Simulation summary

Crystal	Functional	Remark	Result
Ge0.18As0.3Te0.52 glass	r²SCAN with HSE06's shift	a learned potential made the glass	refractive index at 1550 nm 4.086
silicon-carbon-nitrogen glass (40 at.% Si, 40 at.% C and 20 at.% N, 2.852 g/cc)	r²SCAN with HSE06's shift	a learned potential made the glass; this method failed a lab check: refractive index	refractive index at 633 nm 2.724
Zn0.76Hf0.24O1.24 glass	r²SCAN	a learned potential made the glass	dielectric constant κ (static) 14.4
amorphous Si59B41 oxynitride with 6% N	r²SCAN with HSE06's shift	a learned potential made the glass	calculated Tauc gap 7.50 eV; refractive index at 633 nm 1.492
H-B-N-C glass (27 at.% B, 23 at.% N and 5 at.% C, balance H, 1.897 g/cc)	r²SCAN with HSE06's shift	a learned potential made the glass; this method failed a lab check: refractive index	refractive index at 633 nm 1.931
Fe0.74B0.17C0.09 glass	r²SCAN	a learned potential made the glass	density (d) 7.268 g/cm³; mean number of nearest neighbours 11.8; mean bond distance 2.428 Å; formation energy 0.0876 eV per atom
silicon aluminum oxynitride glass (Al/(Si+Al) = 0.25, N/(N+O) = 0.2)	r²SCAN	a learned potential made the glass	dielectric constant κ (static) 4.87
Ge0.44As0.2Sb0.06S0.3 glass	r²SCAN+rVV10	a learned potential made the glass	density (d) 4.394 g/cm³; Young's modulus 44.7 GPa; mean number of nearest neighbours 3.17; mean bond distance 2.437 Å; formation energy -0.0453 eV per atom
amorphous Sb32Si7Te61	r²SCAN+rVV10	a learned potential made the glass	density (d) 5.579 g/cm³; Young's modulus 21.4 GPa; mean number of nearest neighbours 2.65; mean bond distance 2.823 Å; formation energy -0.00201 eV per atom
amorphous Ge15Te50Se35	r²SCAN with HSE06's shift	a learned potential made the glass	refractive index at 1550 nm 3.505
Zn0.54Ge0.26W0.2O1.66 glass	r²SCAN	a learned potential made the glass	dielectric constant κ (static) 11.6
Ge0.08Si0.14Te0.42S0.36 glass	r²SCAN with HSE06's shift	a learned potential made the glass; this method failed a lab check: Tauc gap, between like materials	calculated Tauc gap 0.884 eV
Si–C glass (5 at.% Si and 95 at.% C, 2.720 g/cc)	r²SCAN+rVV10	a learned potential made the glass	Young's modulus 415 GPa; mean number of nearest neighbours 3.40; mean bond distance 1.532 Å; formation energy 0.601 eV per atom; P 3.7 GPa
aluminum silicon yttrium boron oxynitride glass (Si/(Al+Si+Y+B) = 0.28, Y/(Al+Si+Y+B) = 0.12, B/(Al+Si+Y+B) = 0.1, N/(N+O) = 0.5)	r²SCAN+rVV10	a learned potential made the glass	density (d) 3.310 g/cm³; Young's modulus 170 GPa; avg. CN of cations 4.33; mean bond distance 1.877 Å; formation energy -2.18 eV per atom
silicon boron zirconium oxynitride glass (B/(Si+B+Zr) = 0.18, Zr/(Si+B+Zr) = 0.13, N/(N+O) = 0.58)	r²SCAN+rVV10	a learned potential made the glass	density (d) 3.043 g/cm³; Young's modulus 139 GPa; avg. CN of cations 4.04; mean bond distance 1.755 Å; formation energy -1.80 eV per atom
Ge–As–Te glass (50 at.% Ge, 20 at.% As and 30 at.% Te)	r²SCAN with HSE06's shift	a learned potential made the glass	refractive index at 1550 nm 4.896
amorphous Si40Se32S28	r²SCAN+rVV10	a learned potential made the glass	density (d) 2.567 g/cm³; Young's modulus 16.9 GPa; mean number of nearest neighbours 2.80; mean bond distance 2.239 Å; formation energy -0.428 eV per atom
Sb0.4Te0.15Se0.45 glass	r²SCAN	a learned potential made the glass	dielectric constant κ (static) 31.3
Hf0.83Lu0.12La0.05O1.92 glass	r²SCAN with HSE06's shift	a learned potential made the glass	calculated Tauc gap 5.51 eV; refractive index at 633 nm 2.076
amorphous Ge31Se50Te19	r²SCAN	a learned potential made the glass	dielectric constant κ (static) 11.4
hafnium scandium oxynitride glass (Sc/(Hf+Sc) = 0.37, N/(N+O) = 0.5)	r²SCAN with HSE06's shift	a learned potential made the glass	calculated Tauc gap 3.15 eV; refractive index at 633 nm 2.471
Si0.95Ba0.05O1.95 glass	r²SCAN	a learned potential made the glass	dielectric constant κ (static) 4.60
amorphous Zr72Pb28 oxide	r²SCAN+rVV10	a learned potential made the glass	density (d) 6.280 g/cm³; Young's modulus 86.6 GPa; avg. CN of cations 5.86; mean bond distance 2.196 Å; formation energy -3.13 eV per atom
Ag0.1Ge0.12Sb0.18Se0.6 glass	r²SCAN+rVV10	a learned potential made the glass	density (d) 5.194 g/cm³; Young's modulus 22.7 GPa; mean number of nearest neighbours 2.98; mean bond distance 2.571 Å; formation energy -0.165 eV per atom